First-principles data

Task: estimate the DD-PBE0 on HSE06 geometries result for S on Si's site next to S on Si's site in diamond cubic Si in Fd-3m (charge +1, spin 1/2, about D3d symmetry, nucleus: Si with 4 Si at 2.35 to 2.36 Å, 3.86 Å from the atom with the most spin, mean of 6 alike) (remark: probably depends on the cell's size; sensitive to the k-mesh).
Answer: net spin on the atom (in its Voronoi cell) 0.006 electrons

Task: estimate the DFT-HSE06 result for Zn_Ga–v_P in gallium phosphide (GaP) (charge +1, spin 1/2, about C3v symmetry, nucleus: Ga with 4 P at 2.36 to 2.39 Å, 3.68 Å from the atom with the most spin, mean of 6 alike) (remark: this charge is never the stable one).
Answer: net spin on the atom (in its Voronoi cell) 0.007 electrons, net s spin on the atom (in its PAW sphere) 0.002 electrons, net p spin on the atom (in its PAW sphere) 0.003 electrons and net d spin on the atom (in its PAW sphere) 0.001 electrons

Q: What does r²SCAN on HSE06 geometries give for F on O's site next to In on Hf's site in monoclinic HfO2 in P21/c (charge +1, spin 1/2, on the O site with 3 Hf at a mean 2.08 Å, about C1 symmetry, nucleus: F with 2 Hf at 2.13 to 2.15 Å and 1 In at 2.38 Å, part of the defect, 2.8 Å from the atom with the most spin)?
A: The net spin on the atom (in its Voronoi cell) is 0.000 electrons.

Q: What does DD-PBE0 on HSE06 geometries give for a copper-for-boron substitution in cubic boron nitride (BN) in F4̄3m (charge +1, spin 3/2, about Td symmetry, nucleus: Cu with 4 N at 1.80 Å, part of the defect and with the most spin)?
A: The net spin on the atom (in its Voronoi cell) is 0.841 electrons.